Relaxed structures from a DFT study of the ligand transfer F* + AlCl(CH3)2 → Cl* + AlF(CH3)2, which hands Cl to a top Al atom (originally bonded to 2 O and 2 F) on amorphous Al2O3 with 7.2 F per nm²

They can include metastable forms and reference structures, such as a clean host or a free molecule. Learned potentials proposed many of the starting structures, and made any amorphous part.

A slab (Al37C2ClF8H12O53), relaxed in r2SCAN+rVV10 with the first 52 atoms held:
113
Lattice="10.3634 0 0 -0.0736 10.699 0 0 0 27.5" pbc="T T F"
H 0.559 4.656 6
H 9.607 0.713 6.199
H 5.632 10.403 6.731
O 0.467 5.129 6.829
O 9.748 10.666 6.761
H 9.216 6.821 7.071
O 5.081 10.394 7.52
H 5.85 3.325 7.611
H 1.074 0.032 7.696
O 8.667 6.339 7.703
O 9.895 2.857 7.856
O 7.309 9.059 7.923
O 7.394 1.112 8.008
O 5.21 2.731 8.013
O 2.407 3.369 8.13
Al 9.449 4.684 8.081
Al 1.776 5.05 8.104
O 2.843 6.349 8.106
Al 8.641 10.293 8.097
O 1.708 0.529 8.281
Al 1.059 2.227 8.485
Al 5.694 1.061 8.626
O 7.882 4.029 8.639
O 9.609 8.793 8.656
Al 8.473 2.212 8.85
Al 5.698 9.097 8.78
Al 8.071 7.672 8.858
O 3.776 9.044 9.201
Al 3.864 3.176 9.336
O 0.419 4.942 9.326
O 9.387 0.712 9.424
Al 3.141 7.388 9.432
O 4.031 1.361 9.509
O 6.329 7.542 9.528
Al 2.936 10.63 9.5
O 5.972 10.427 9.972
Al 6.879 4.149 10.114
O 0.801 2.328 10.245
O 5.134 4.168 10.174
Al 10.305 8.272 10.16
O 1.593 7.613 10.329
O 9.011 7.104 10.36
O 7.605 2.534 10.503
O 2.728 4.054 10.619
Al 0.226 0.58 10.739
O 4.096 6.629 10.674
Al 0.954 4.024 10.781
O 1.936 10.629 10.955
O 7.274 5.504 11.122
Al 5.875 6.843 11.183
O 9.971 9.604 11.252
Al 4.009 4.947 11.604
Al 8.876 5.885 11.704
Al 5.923 10.154 11.657
O 10.055 4.519 11.902
Al 8.113 1.863 12.074
Al 1.966 7.369 12.05
O 6.341 8.46 12.17
O 9.809 1.248 12.268
O 2.367 5.781 12.45
O 6.989 0.587 12.564
O 5.296 5.867 12.567
O 4.454 10.6 12.585
Al 2.62 10.456 12.676
O 0.283 7.582 12.8
O 2.863 8.548 13.011
Al 10.028 9.265 12.955
O 3.73 3.935 13.14
O 2.367 1.526 13.24
O 8.057 3.224 13.175
O 8.784 5.927 13.54
O 0.991 10.215 13.537
Al 0.631 1.248 13.683
Al 9.629 4.151 13.743
Al 6.943 8.57 13.869
Al 5.507 0.536 13.988
Al 2.515 4.937 14.039
O 8.615 9.217 13.993
O 5.505 2.285 14.088
Al 3.673 2.449 14.083
Al 5.301 5.882 14.278
Al -0.032 6.682 14.337
O 0.773 5.147 14.402
O 0.065 2.682 14.469
Al 6.989 3.112 14.604
O 6.579 7.102 14.709
Al 2.989 7.902 14.674
O 3.616 6.247 14.788
O 6.406 10.014 14.792
F 3.978 0.791 14.983
O 6.287 4.675 15.059
F 1.31 7.663 15.169
F 9.88 0.43 15.268
F 2.807 3.483 15.268
Al 8.081 10.592 15.288
Al 7.758 5.78 15.36
O 7.811 1.689 15.469
O 8.675 4.183 15.451
F 3.808 8.95 15.629
F 9.261 6.89 15.705
Al 9.355 2.568 15.898
F 7.385 6.196 17.081
Cl 8.287 9.529 17.244
F 9.945 2.355 17.413
H 4.985 8.38 17.51
Al 7.281 7.554 18.258
C 5.413 7.999 18.44
H 4.825 7.126 18.74
H 9.638 7.104 19.128
H 5.259 8.768 19.202
C 8.651 7.223 19.582
H 8.443 6.307 20.143
H 8.725 8.037 20.307
